We ran r²SCAN+rVV10 on C2/m Sc2Si2O7(010) on R3m Sb2TeSe2(0001) and found that its dipole potential step across the interface is 0.13 eV.